Computed values

Zn(C2H5)(hfac)* → Zn(C2H5)* + hfac* on the Rh(111) surface (hfac: hexafluoroacetylacetonate) was studied in rev-vdW-DF2, where its transition-state Zn–O bond length for the bond being broken equals 2.70 angstrom, its magnitude of the TS imaginary frequency with the slab atoms held fixed equals 28 cm^-1, its Bader charge on the adsorbate in the transition state (net) equals -0.72 e and its ZPE correction to the forward barrier equals 0.00 eV.